Q: What does r2SCAN+rVV10 give for CaSb2O6(11-20) deposited on B(10-11)?
A: The interface dipole is 0.05 eV.